Relaxed structures from a DFT study of an O vacancy near the interface of nitrided SiO2 on the polar faces of 4H-SiC

They can include metastable forms and reference structures, such as a clean host or a free molecule. Learned potentials proposed many of the starting structures, and made any amorphous part.

A reaction's end (C83FH4N13O61Si122), relaxed in r2SCAN:
284
Lattice="11.0972 0 0 -0.4268 11.089 0 -0.4669 -0.38 26.8402" pbc="T T T"
C 7.982 0.699 0.555
C 2.03 2.066 0.695
C 6.344 6.518 0.742
C 3.285 7.292 0.689
C 0.206 7.944 0.664
C 10.128 2.941 0.784
C 1.21 5.059 0.848
N 5.002 1.376 0.919
N 8.371 8.784 0.881
N 5.403 9.565 0.861
N 2.446 10.248 0.931
N 10.54 10.971 0.887
N 7.091 3.604 0.962
N 4.189 4.283 0.963
N 9.243 5.823 1
Si 1.574 0.327 1.343
Si 9.727 1.135 1.302
Si 6.676 1.9 1.35
Si 5.027 7.852 1.272
Si 1.99 8.55 1.323
Si 10.043 9.287 1.28
Si 7.1 10.005 1.252
Si 3.755 2.588 1.354
Si 0.762 3.332 1.411
Si 8.773 4.133 1.421
Si 5.839 4.776 1.421
Si 2.94 5.514 1.414
Si -0.164 6.248 1.45
Si 8.046 7.075 1.402
Si 4.135 10.756 1.353
C 1.574 0.377 3.236
C 9.68 1.131 3.206
C 6.704 1.854 3.239
C 4.99 7.769 3.19
C 1.986 8.494 3.22
C 10.122 9.235 3.198
C 7.124 10.024 3.181
C 4.137 10.729 3.241
C 3.708 2.589 3.251
C 0.741 3.331 3.28
C 8.826 4.084 3.289
C 5.851 4.826 3.29
C 2.877 5.561 3.283
C -0.124 6.284 3.304
C 7.976 7.054 3.275
Si 8.834 10.482 3.836
Si 6.271 0.136 3.871
Si 3.282 0.866 3.881
Si 0.296 1.602 3.874
Si 8.402 2.349 3.881
Si 5.421 3.087 3.89
Si 2.448 3.826 3.903
Si 10.542 4.558 3.911
Si 7.551 5.324 3.913
Si 4.577 6.058 3.895
Si 1.585 6.782 3.897
Si 9.687 7.534 3.896
Si 6.694 8.292 3.854
Si 3.705 9.001 3.854
Si 0.717 9.736 3.862
C 8.83 10.473 5.744
C 6.269 0.131 5.773
C 3.283 0.867 5.777
C 0.294 1.602 5.768
C 8.405 2.344 5.775
C 5.424 3.087 5.78
C 2.44 3.828 5.788
C 10.541 4.563 5.792
C 7.55 5.317 5.795
C 4.572 6.056 5.784
C 1.58 6.783 5.789
C 9.682 7.529 5.784
C 6.687 8.274 5.763
C 3.704 8.996 5.763
C 0.72 9.73 5.762
Si 1.574 0.364 6.387
Si 9.683 1.103 6.382
Si 6.699 1.853 6.405
Si 3.719 2.594 6.401
Si 0.728 3.329 6.399
Si 8.826 4.077 6.397
Si 5.844 4.817 6.413
Si 2.868 5.556 6.407
Si -0.135 6.296 6.402
Si 7.972 7.041 6.409
Si 4.986 7.776 6.408
Si 2 8.505 6.41
Si 10.111 9.251 6.4
Si 7.121 9.991 6.395
Si 4.133 10.721 6.401
C 1.574 0.356 8.269
C 9.681 1.096 8.263
C 6.697 1.853 8.296
C 3.723 2.595 8.281
C 0.726 3.33 8.282
C 8.819 4.08 8.272
C 5.838 4.812 8.304
C 2.868 5.553 8.289
C -0.141 6.298 8.282
C 7.972 7.034 8.304
C 4.983 7.766 8.302
C 1.996 8.501 8.312
C 10.11 9.25 8.296
C 7.118 9.984 8.291
C 4.13 10.717 8.299
Si -0.128 -0.115 8.923
Si 7.977 0.619 8.921
Si 4.987 1.357 8.927
Si 2.023 2.071 8.878
Si 10.084 2.829 8.86
Si 7.121 3.583 8.927
Si 4.134 4.318 8.943
Si 1.155 5.087 8.889
Si 9.259 5.795 8.928
Si 6.263 6.537 8.939
Si 0.282 8.012 8.944
Si 8.402 8.761 8.93
Si 5.41 9.484 8.935
Si 2.418 10.225 8.942
Si 3.278 7.269 8.951
C 2.029 2.058 10.739
C 10.075 2.825 10.711
C -0.124 -0.11 10.83
C 7.977 0.62 10.819
C 4.979 1.354 10.822
C 7.127 3.585 10.824
C 1.156 5.098 10.756
C 9.261 5.789 10.834
C 6.264 6.532 10.838
C 8.402 8.765 10.825
C 5.401 9.47 10.837
C 4.135 4.317 10.856
C 3.268 7.259 10.864
C 0.267 8.006 10.855
C 2.408 10.217 10.854
Si 0.72 3.325 11.153
Si 9.695 1.132 11.429
Si 6.688 1.858 11.429
Si 8.854 4.051 11.436
Si 7.979 7.036 11.438
Si 7.106 9.985 11.443
Si 4.125 10.712 11.447
Si 1.573 0.383 11.489
Si 3.689 2.586 11.453
Si 5.855 4.808 11.48
Si 2.837 5.53 11.501
Si -0.132 6.267 11.494
Si 4.975 7.737 11.495
Si 1.971 8.485 11.485
Si 10.104 9.267 11.469
C 0.721 3.319 12.879
C 9.709 1.157 13.331
C 6.67 1.862 13.296
C 7.985 7.045 13.305
C 7.094 9.993 13.328
C 4.117 10.695 13.334
C 3.668 2.59 13.36
C 8.888 4.033 13.358
C 5.896 4.809 13.399
C 4.956 7.706 13.424
C 1.951 8.475 13.372
C 10.094 9.296 13.381
C 1.57 0.404 13.475
C 2.821 5.491 13.459
C -0.14 6.243 13.46
Si 6.232 0.138 13.925
Si 0.341 1.826 13.896
Si 8.387 2.341 13.923
Si 2.199 3.72 13.898
Si -0.389 4.37 13.907
Si 7.656 5.316 13.93
Si 3.669 8.97 13.925
Si 8.787 10.538 13.931
Si 3.31 0.865 13.989
Si 5.403 3.096 13.972
Si 9.658 7.573 13.974
Si 6.686 8.253 13.973
Si 4.558 5.942 14.086
Si 1.557 6.729 14.102
Si 0.695 9.738 14.06
C 0.716 3.282 15.202
O 7.97 5.447 15.539
H 6.702 8.258 15.453
O 3.47 8.95 15.55
O 3.593 0.92 15.619
O 8.353 2.162 15.567
O 8.532 10.713 15.568
N 6.263 0.368 15.67
N 5.337 3.036 15.723
O 4.626 5.652 15.738
N 9.479 7.786 15.693
N 0.704 9.451 15.812
N 1.62 6.824 15.886
Si 7.883 0.716 16.167
Si 5.01 1.413 16.281
H 0.7 3.255 16.291
Si 2.108 8.479 16.296
Si 8.963 6.332 16.462
Si 5.05 4.409 16.729
Si 10.45 8.806 16.709
O 10.344 5.475 16.758
Si 0.6 6.299 17.207
O 6.291 4.846 17.693
O 0.015 7.73 17.745
O 7.855 0.777 17.755
O 3.929 3.915 17.836
O 8.136 6.75 17.769
O 2.552 8.546 17.823
O 9.733 9.732 17.836
O 4.851 1.475 17.897
O 1.191 5.716 18.622
Si 6.968 5.996 18.595
O 0.337 0.641 18.844
Si 4.032 2.589 18.784
O 6.349 9.635 18.867
O 5.827 7.058 19.009
Si 7.546 -0.056 19.088
O 2.547 2.03 19.096
Si 10.009 10.503 19.232
Si 2.527 8.909 19.379
O 2.165 10.476 19.516
Si 1.744 0.765 19.653
Si 5.594 8.476 19.732
O 8.985 -0.174 19.788
O 7.741 5.405 19.881
O 4.026 8.737 19.934
F 6.617 0.814 20.003
Si 0.776 6.435 20.055
O 1.507 7.892 20.125
H 8.38 2.448 20.159
O 4.749 2.853 20.201
O 10.245 6.359 20.206
O -0.396 9.81 20.559
Si 8.956 5.681 20.924
O 1.345 0.881 21.233
O 6.234 8.418 21.206
O 1.304 5.664 21.381
Si 8.242 2.946 21.523
O 9.232 4.242 21.632
Si 5.251 2.69 21.733
O 6.704 3.396 21.849
Si 0.183 10.644 21.854
O 8.435 6.677 22.074
O 5.472 1.17 22.227
O 7.538 10.453 22.182
Si 6.525 9.256 22.544
O 8.725 1.837 22.606
O 4.096 3.249 22.721
O 10.492 -0.068 22.819
O 1.269 9.89 22.795
Si 8.955 0.3 23.042
Si 1.337 5.79 22.988
O 5.182 9.861 23.185
Si 5.241 0.293 23.549
Si 7.687 6.792 23.488
O 2.343 6.963 23.452
O 1.891 4.397 23.552
O 6.426 5.773 23.634
O 7.174 8.302 23.646
O -0.09 6.099 23.681
O 3.673 0.3 23.852
Si 3.251 3.687 24.024
Si 2.031 10.382 24.148
O 8.6 -0.022 24.606
O 8.671 6.592 24.726
O 4.596 7.335 24.697
O 6.114 0.84 24.821
O 4.25 4.694 24.809
Si 5.331 5.892 24.817
Si 3.002 7.558 24.792
O 2.607 9.102 24.929
O 2.681 2.546 25.035
Si 10.132 6.055 25.048
O 1.487 0.151 25.108
O -0.038 2.204 25.191
O 8.261 2.352 25.352
O 9.937 4.484 25.439
Si 7.587 0.852 25.532
Si 1.439 1.68 25.653
Si 9.726 2.918 25.802
O 2.523 6.729 26.111
O -0.284 7.137 26.091
O 6.175 5.902 26.192
H 0.787 4.685 26.597

A reaction's end (C83FH4N13O61Si122), relaxed in HSE06:
284
Lattice="11.0972 0 0 -0.4268 11.089 0 -0.4669 -0.38 26.8402" pbc="T T T"
C 8.004 0.697 0.546
C 2.046 2.049 0.726
C 3.302 7.284 0.698
C 0.213 7.934 0.683
C 10.144 2.928 0.817
C 6.348 6.509 0.763
N 5.019 1.371 0.947
C 1.229 5.052 0.888
N 8.384 8.78 0.907
N 5.416 9.561 0.889
N 10.556 10.962 0.918
N 7.107 3.602 0.991
N 4.206 4.277 0.998
N 9.258 5.816 1.026
N 2.462 10.241 0.96
Si 9.741 1.126 1.324
Si 5.037 7.848 1.302
Si 2.002 8.542 1.339
Si 10.056 9.279 1.31
Si 7.115 10.004 1.269
Si 1.59 0.316 1.378
Si 6.695 1.896 1.363
Si 3.773 2.582 1.384
Si 0.78 3.323 1.441
Si 8.788 4.129 1.448
Si 2.959 5.511 1.444
Si 8.056 7.07 1.419
Si 4.15 10.752 1.383
Si 5.854 4.771 1.456
Si -0.151 6.242 1.48
C 9.691 1.129 3.227
C 5.001 7.771 3.214
C 1.999 8.493 3.238
C 10.133 9.235 3.222
C 7.137 10.028 3.197
C 1.586 0.375 3.264
C 6.72 1.853 3.255
C 3.721 2.588 3.276
C 0.755 3.329 3.307
C 8.84 4.084 3.314
C 5.865 4.825 3.319
C 2.891 5.563 3.31
C -0.113 6.285 3.331
C 7.985 7.054 3.292
C 4.149 10.73 3.267
Si 6.284 0.138 3.89
Si 3.294 0.867 3.905
Si 0.307 1.601 3.896
Si 8.415 2.349 3.901
Si 5.435 3.086 3.91
Si 2.462 3.827 3.925
Si 10.555 4.558 3.933
Si 7.565 5.326 3.933
Si 4.591 6.061 3.918
Si 1.598 6.785 3.918
Si 9.696 7.536 3.916
Si 6.706 8.297 3.871
Si 3.715 9.003 3.874
Si 0.729 9.735 3.883
Si 8.845 10.484 3.856
C 6.279 0.139 5.79
C 3.293 0.874 5.797
C 0.303 1.608 5.787
C 8.416 2.352 5.793
C 5.437 3.094 5.798
C 2.451 3.836 5.807
C 10.553 4.57 5.811
C 7.562 5.327 5.812
C 4.585 6.065 5.803
C 1.591 6.793 5.806
C 9.691 7.539 5.801
C 6.698 8.285 5.778
C 3.713 9.005 5.781
C 0.73 9.737 5.78
C 8.839 10.481 5.762
Si 1.583 0.371 6.404
Si 9.692 1.111 6.4
Si 6.71 1.861 6.423
Si 3.731 2.602 6.417
Si 0.739 3.337 6.414
Si 8.836 4.086 6.412
Si 5.856 4.826 6.427
Si 2.879 5.566 6.42
Si -0.126 6.307 6.414
Si 7.981 7.053 6.423
Si 4.997 7.787 6.423
Si 2.01 8.516 6.427
Si 10.12 9.261 6.416
Si 7.132 10.001 6.412
Si 4.144 10.731 6.418
C 1.583 0.371 8.284
C 9.688 1.11 8.279
C 6.707 1.869 8.313
C 3.733 2.61 8.295
C 0.735 3.343 8.295
C 8.827 4.095 8.284
C 5.848 4.828 8.315
C 2.877 5.57 8.297
C -0.135 6.317 8.29
C 7.98 7.053 8.316
C 4.992 7.785 8.314
C 2.004 8.519 8.325
C 10.118 9.268 8.31
C 7.126 10.002 8.306
C 4.139 10.734 8.316
Si -0.119 -0.097 8.94
Si 7.985 0.637 8.94
Si 4.997 1.374 8.943
Si 2.034 2.086 8.889
Si 10.09 2.844 8.87
Si 7.13 3.6 8.94
Si 4.143 4.335 8.949
Si 1.162 5.104 8.889
Si 9.266 5.812 8.935
Si 6.27 6.555 8.946
Si 8.411 8.781 8.943
Si 5.42 9.503 8.95
Si 3.286 7.288 8.957
Si 0.289 8.03 8.954
Si 2.429 10.243 8.957
C 2.042 2.079 10.75
C 10.078 2.845 10.719
C 1.159 5.12 10.748
C -0.115 -0.083 10.847
C 7.983 0.646 10.839
C 4.99 1.379 10.838
C 7.134 3.609 10.835
C 9.266 5.812 10.836
C 6.269 6.557 10.84
C 8.409 8.793 10.836
C 4.142 4.341 10.855
C 3.273 7.284 10.862
C 0.271 8.032 10.862
C 5.41 9.496 10.85
C 2.419 10.242 10.867
Si 0.727 3.347 11.143
Si 9.702 1.157 11.447
Si 6.696 1.887 11.448
Si 8.861 4.075 11.442
Si 7.984 7.061 11.435
Si 1.585 0.408 11.505
Si 3.7 2.615 11.462
Si 5.859 4.835 11.478
Si 2.837 5.553 11.485
Si -0.128 6.289 11.488
Si 4.979 7.764 11.494
Si 1.977 8.51 11.486
Si 10.11 9.296 11.482
Si 7.114 10.012 11.461
Si 4.135 10.74 11.463
C 0.724 3.343 12.866
C 6.678 1.903 13.324
C 7.989 7.077 13.296
C 9.716 1.188 13.356
C 3.681 2.632 13.37
C 8.895 4.066 13.366
C 5.895 4.85 13.391
C 2.811 5.518 13.415
C -0.139 6.269 13.437
C 4.955 7.738 13.414
C 1.954 8.504 13.369
C 10.097 9.333 13.393
C 7.1 10.026 13.35
C 4.129 10.731 13.352
C 1.583 0.433 13.492
Si 0.355 1.859 13.895
Si 8.397 2.377 13.938
Si 2.202 3.754 13.878
Si -0.377 4.402 13.897
Si 7.653 5.354 13.919
Si 3.67 9.002 13.926
Si 6.246 0.178 13.951
Si 3.325 0.908 13.999
Si 5.411 3.152 13.997
Si 4.534 5.977 14.047
Si 9.666 7.6 13.96
Si 6.687 8.277 13.97
Si 8.786 10.573 13.967
Si 1.556 6.751 14.072
Si 0.703 9.761 14.073
C 0.732 3.318 15.18
H 6.699 8.268 15.45
O 7.938 5.476 15.531
O 3.463 8.975 15.546
O 3.629 1 15.619
O 8.373 2.218 15.602
O 8.52 10.775 15.606
N 6.284 0.435 15.695
O 4.508 5.683 15.68
N 9.482 7.797 15.667
N 5.371 3.137 15.762
N 1.624 6.819 15.842
N 0.711 9.446 15.819
Si 7.885 0.766 16.242
Si 5.041 1.495 16.284
H 0.724 3.293 16.268
Si 2.112 8.456 16.277
Si 8.977 6.331 16.433
O 10.37 5.478 16.639
Si 4.99 4.536 16.745
Si 10.451 8.788 16.703
H 8.506 3.285 16.934
Si 0.607 6.277 17.155
O 6.042 5.295 17.718
O 8.222 6.8 17.747
O 0.017 7.694 17.713
O 7.835 0.96 17.821
F 8.519 3.742 17.754
O 3.913 3.942 17.847
O 2.573 8.41 17.8
O 9.723 9.682 17.843
O 4.88 1.524 17.894
Si 6.872 6.415 18.532
O 1.153 5.662 18.574
Si 3.928 2.568 18.715
O 6.018 7.789 18.702
O 0.242 0.659 18.773
O 2.437 1.981 18.827
Si 9.975 10.499 19.21
Si 2.442 8.857 19.329
O 2.018 10.416 19.317
Si 7.602 0.568 19.39
O 6.035 10.46 19.431
Si 1.683 0.742 19.498
Si 5.529 8.932 19.749
O 9.002 -0.121 19.788
O 7.431 5.832 19.927
O 3.93 8.839 19.938
Si 0.67 6.355 20.002
O 10.138 6.122 20.106
O 1.412 7.828 20.065
O 4.463 2.649 20.225
O 8.888 3.726 20.611
O -0.405 9.852 20.554
Si 8.794 5.364 20.671
Si 7.905 2.479 21.029
O 1.421 0.893 21.103
O 6.126 8.468 21.163
O 1.206 5.653 21.366
O 6.552 3.222 21.568
Si 5.115 2.501 21.687
Si 0.223 10.719 21.801
O 5.478 0.979 22.139
O 7.75 10.239 22.147
O 8.588 5.819 22.21
O 8.572 1.713 22.316
Si 6.665 9.116 22.513
O 10.572 0.111 22.777
O 4.108 3.062 22.798
O 1.288 9.952 22.757
Si 8.991 0.28 22.943
Si 1.332 5.732 22.968
O 7.369 7.961 23.333
O 1.899 4.308 23.446
Si 7.762 6.416 23.441
O 2.38 6.862 23.439
O 5.477 9.794 23.368
Si 5.346 0.199 23.557
O 6.412 5.556 23.696
O -0.037 6.063 23.751
O 3.782 0.16 23.866
Si 3.228 3.62 24.022
Si 2.064 10.338 24.132
O 8.608 0.022 24.515
O 4.615 7.273 24.654
O 6.153 0.908 24.789
O 4.186 4.658 24.803
Si 5.308 5.815 24.835
O 8.671 6.439 24.76
Si 3.02 7.487 24.773
O 2.569 9.014 24.881
O 1.558 0.112 25.123
O 2.664 2.511 25.054
Si 10.164 6.013 25.095
O -0.027 2.126 25.231
O 8.313 2.36 25.345
Si 7.625 0.871 25.498
O 10.043 4.443 25.503
Si 1.454 1.628 25.685
Si 9.771 2.89 25.841
O 2.571 6.708 26.132
O -0.299 7.129 26.129
O 6.116 5.858 26.226
H 0.806 4.677 26.64

A reaction's end (C83FH4N13O61Si122), relaxed in HSE06:
284
Lattice="11.0972 0 0 -0.4268 11.089 0 -0.4669 -0.38 26.8402" pbc="T T T"
C 7.988 0.698 0.578
C 2.038 2.068 0.719
C 3.29 7.296 0.707
C 0.205 7.941 0.68
C 10.133 2.941 0.815
C 6.344 6.521 0.761
C 1.213 5.06 0.876
N 8.373 8.784 0.912
N 5.406 9.565 0.893
N 10.545 10.97 0.916
N 5.007 1.375 0.951
N 7.095 3.605 0.993
N 4.194 4.284 0.994
N 9.244 5.823 1.032
N 2.45 10.248 0.96
Si 9.732 1.133 1.328
Si 5.029 7.854 1.304
Si 1.991 8.549 1.347
Si 10.047 9.285 1.307
Si 7.103 10.005 1.28
Si 1.579 0.327 1.367
Si 6.681 1.9 1.375
Si 3.762 2.589 1.383
Si 0.768 3.332 1.437
Si 5.843 4.778 1.448
Si 2.945 5.517 1.438
Si 8.046 7.076 1.427
Si 4.139 10.756 1.384
Si 8.775 4.134 1.45
Si -0.164 6.248 1.477
C 9.683 1.131 3.228
C 4.992 7.77 3.215
C 1.988 8.494 3.241
C 10.125 9.234 3.22
C 7.127 10.025 3.204
C 1.577 0.378 3.258
C 6.708 1.853 3.261
C 3.712 2.589 3.275
C 0.746 3.331 3.303
C 8.829 4.084 3.315
C 5.855 4.827 3.313
C 2.88 5.562 3.305
C -0.122 6.285 3.328
C 7.977 7.054 3.297
C 4.139 10.729 3.267
Si 6.274 0.136 3.892
Si 3.284 0.867 3.902
Si 0.299 1.602 3.893
Si 8.406 2.348 3.901
Si 5.425 3.087 3.909
Si 2.452 3.827 3.922
Si 10.546 4.557 3.93
Si 7.554 5.325 3.933
Si 4.58 6.059 3.915
Si 1.588 6.783 3.917
Si 9.688 7.535 3.915
Si 6.696 8.294 3.875
Si 3.706 9.001 3.874
Si 0.72 9.737 3.88
Si 8.837 10.482 3.855
C 6.271 0.131 5.789
C 3.285 0.867 5.793
C 0.296 1.601 5.783
C 8.408 2.344 5.791
C 5.428 3.088 5.795
C 2.443 3.829 5.803
C 10.544 4.563 5.808
C 7.552 5.317 5.811
C 4.575 6.056 5.8
C 1.583 6.784 5.805
C 9.684 7.53 5.8
C 6.689 8.275 5.779
C 3.705 8.996 5.779
C 0.722 9.73 5.777
C 8.832 10.472 5.759
Si 1.576 0.363 6.399
Si 9.685 1.102 6.394
Si 6.702 1.853 6.418
Si 3.723 2.594 6.413
Si 0.731 3.329 6.411
Si 8.828 4.077 6.409
Si 5.846 4.817 6.425
Si 2.871 5.556 6.419
Si -0.133 6.296 6.413
Si 7.973 7.042 6.422
Si 4.988 7.776 6.421
Si 2.002 8.505 6.424
Si 10.113 9.251 6.412
Si 7.124 9.991 6.408
Si 4.135 10.721 6.414
C 1.576 0.355 8.277
C 9.683 1.095 8.271
C 6.699 1.853 8.305
C 3.725 2.595 8.29
C 0.729 3.329 8.292
C 8.82 4.08 8.28
C 5.84 4.812 8.313
C 2.871 5.553 8.297
C -0.14 6.299 8.29
C 7.974 7.034 8.314
C 4.984 7.766 8.312
C 1.998 8.501 8.321
C 10.112 9.25 8.305
C 7.119 9.984 8.3
C 4.131 10.716 8.309
Si -0.125 -0.116 8.93
Si 7.979 0.619 8.928
Si 4.989 1.356 8.933
Si 2.026 2.069 8.882
Si 10.085 2.828 8.862
Si 7.123 3.583 8.934
Si 4.136 4.318 8.95
Si 1.158 5.088 8.893
Si 9.261 5.795 8.934
Si 6.265 6.536 8.945
Si 8.405 8.761 8.936
Si 5.412 9.483 8.942
Si 2.42 10.225 8.949
Si 3.28 7.269 8.959
Si 0.284 8.011 8.95
C 2.032 2.056 10.74
C 10.075 2.824 10.71
C -0.122 -0.11 10.833
C 7.978 0.62 10.821
C 4.98 1.353 10.824
C 7.129 3.585 10.826
C 1.159 5.099 10.756
C 9.264 5.788 10.836
C 6.266 6.531 10.841
C 8.404 8.766 10.827
C 5.402 9.468 10.84
C 4.137 4.317 10.859
C 3.27 7.257 10.866
C 0.268 8.005 10.858
C 2.409 10.216 10.857
Si 0.722 3.324 11.14
Si 9.697 1.132 11.427
Si 6.689 1.858 11.427
Si 8.856 4.05 11.434
Si 7.982 7.036 11.435
Si 7.107 9.986 11.441
Si 4.126 10.711 11.446
Si 1.575 0.383 11.491
Si 3.69 2.586 11.452
Si 5.857 4.808 11.48
Si 2.838 5.529 11.502
Si -0.13 6.266 11.494
Si 4.976 7.736 11.495
Si 1.972 8.483 11.483
Si 10.105 9.266 11.469
C 0.722 3.319 12.864
C 9.712 1.157 13.325
C 6.67 1.863 13.291
C 7.988 7.046 13.299
C 7.093 9.994 13.322
C 4.117 10.693 13.33
C 3.668 2.592 13.355
C 8.892 4.032 13.352
C 5.899 4.809 13.395
C 4.957 7.702 13.42
C 1.951 8.472 13.368
C 10.095 9.296 13.376
C 1.571 0.404 13.471
C 2.82 5.488 13.454
C -0.14 6.241 13.454
Si 6.232 0.14 13.917
Si 0.342 1.827 13.881
Si 8.388 2.339 13.915
Si 2.197 3.718 13.884
Si -0.387 4.368 13.894
Si 7.661 5.317 13.921
Si 3.669 8.967 13.919
Si 8.786 10.538 13.923
Si 3.312 0.867 13.982
Si 5.403 3.096 13.967
Si 9.662 7.572 13.967
Si 6.688 8.252 13.963
Si 4.558 5.939 14.079
Si 1.556 6.726 14.097
Si 0.697 9.736 14.052
C 0.716 3.281 15.178
H 6.707 8.258 15.443
O 7.984 5.448 15.526
O 3.468 8.942 15.54
O 3.597 0.924 15.607
O 8.354 2.16 15.556
O 8.526 10.714 15.556
N 6.262 0.374 15.658
N 5.336 3.039 15.715
O 4.62 5.644 15.728
N 9.486 7.787 15.686
N 0.708 9.445 15.799
N 1.619 6.819 15.878
Si 7.881 0.717 16.152
Si 5.011 1.417 16.269
H 0.699 3.252 16.266
Si 2.106 8.472 16.281
Si 8.971 6.333 16.452
Si 5.05 4.408 16.722
Si -0.638 8.803 16.699
O 10.349 5.475 16.75
Si 0.601 6.298 17.202
O 7.852 0.771 17.74
O 6.289 4.857 17.677
O 0.019 7.728 17.734
O 3.94 3.914 17.837
O 8.137 6.749 17.752
O 2.549 8.541 17.807
O 9.762 9.736 17.829
O 4.853 1.479 17.883
O 1.184 5.717 18.621
Si 6.975 5.996 18.583
O 0.331 0.652 18.846
Si 4.034 2.584 18.777
O 6.341 9.628 18.84
O 5.842 7.055 19.018
Si 7.544 -0.069 19.065
O 2.549 2.022 19.07
Si 10.014 10.507 19.228
Si 2.526 8.906 19.36
O 2.157 10.471 19.495
Si 1.747 0.763 19.639
Si 5.594 8.479 19.721
O 8.979 -0.198 19.764
O 7.755 5.394 19.857
O 4.024 8.73 19.912
F 6.618 0.792 19.988
Si 0.774 6.439 20.053
O 1.504 7.895 20.108
H 8.383 2.409 20.164
O 4.732 2.832 20.206
O 10.246 6.356 20.209
O -0.394 9.837 20.568
Si 8.958 5.664 20.912
O 1.367 0.892 21.219
O 6.234 8.452 21.193
O 1.299 5.69 21.391
Si 8.239 2.933 21.517
O 9.237 4.223 21.603
Si 5.252 2.686 21.732
O 6.702 3.397 21.823
Si 0.192 10.674 21.855
O 8.424 6.639 22.072
O 5.486 1.177 22.244
O 7.577 10.446 22.193
Si 6.547 9.263 22.539
O 8.703 1.845 22.625
O 4.112 3.249 22.731
O 10.508 -0.016 22.818
O 1.27 9.924 22.806
Si 1.341 5.792 22.999
Si 8.966 0.314 23.056
O 5.217 9.874 23.196
O 1.907 4.393 23.53
Si 7.693 6.779 23.49
O 2.339 6.961 23.478
Si 5.262 0.298 23.565
O 7.186 8.29 23.626
O 6.432 5.769 23.666
O -0.075 6.083 23.717
O 3.696 0.294 23.872
Si 3.259 3.691 24.025
Si 2.039 10.395 24.16
O 8.613 -0.013 24.617
O 8.684 6.595 24.723
O 4.593 7.338 24.7
O 6.132 0.842 24.839
O 4.248 4.702 24.813
Si 5.328 5.899 24.836
Si 3.003 7.564 24.809
O 2.598 9.104 24.932
O 2.683 2.561 25.044
O 1.505 0.168 25.125
Si 10.137 6.055 25.073
O -0.026 2.219 25.226
O 8.277 2.35 25.383
O 9.935 4.491 25.478
Si 7.601 0.853 25.552
Si 1.452 1.693 25.674
Si 9.735 2.923 25.836
O 2.541 6.751 26.142
O -0.294 7.134 26.125
O 6.149 5.914 26.221
H 0.783 4.685 26.627
